Simulation summary

Within r2SCAN (CP2K, on a learned potential's structure, mesh ang: 28, transmission mesh ang: 130), the Σ5(310) boundary in a bicrystal of molybdenum is found to have a specific grain boundary resistance of 0.629 fΩ m².
Within LDA (CP2K, on a learned potential's structure, transmission mesh ang: 130), a Σ5 twist (100) grain boundary in Cu is found to have a specific grain boundary resistance of 0.157 fΩ m².
a (10-12) grain boundary in Ru with S in hole 1 and O for its roomy atom was studied in LDA (SIESTA, on a learned potential's structure, single-ζ), where its specific grain boundary resistance equals 1.029 fΩ m².
Within r2SCAN (CP2K, on a learned potential's structure, mesh ang: 28, transmission mesh ang: 130), the Cu Σ5(310) GB with C inserted into cavity 1 is found to have a specific grain boundary resistance of 0.615 fΩ m².
a (10-14) grain boundary in Ru, second form was studied in r2SCAN (CP2K, on a learned potential's structure, mesh ang: 28, transmission mesh ang: 130), where its specific grain boundary resistance equals 0.512 fΩ m².
Within r2SCAN (CP2K, on a learned potential's structure, mesh ang: 28, transmission mesh ang: 130), a Σ19(116) grain boundary in W with Cl in hole 1 is found to have a specific grain boundary resistance of 1.679 fΩ m².
Within r2SCAN (our DFT code, mesh ang: 32, transmission mesh ang: 130), a Σ19(331) grain boundary in Co with N in hole 1 is found to have a specific grain boundary resistance of 1.026 fΩ m².
Within r2SCAN (our DFT code, on a learned potential's structure, mesh ang: 28, transmission mesh ang: 130), a Σ5 twist (100) grain boundary in Cu with O in hole 2 is found to have a specific grain boundary resistance of 0.51 fΩ m².